DFT results

At the r2SCAN level, K2PbBiSb (Ima2) shows a mean atomic volume of 43 Å³/atom. According to MACE-MPA-0 (machine-learned potential), Hf2NbRh6Zn3 intermetallic (Immm, orthorhombic) (-2.25% uniaxial strain along [010]) has a mean atomic volume of 15 Å³/atom.